DFT results

Task: estimate the hybrid DFT (HSE06) result for AlGeSe [P63mc].
Answer: computed smallest direct band-gap energy Eg,dir 1.43 eV and computed fundamental gap including spin–orbit effects 1.25 eV